DFT results

r2SCANh gives triclinic Lu15UW7SbO48 (space group P1, No. 1) a mass density of 9.58 g/cm^3.